First-principles data

Compound, Symmetry, Functional, Result
C8H16N4S2, No. 15, r2SCAN+rVV10, energy separation ΔE to the next valence band 0.00 eV
La2Co4Ge3P, No. 99, DFT-r2SCAN, density of states at the Fermi level 0.59 per eV per atom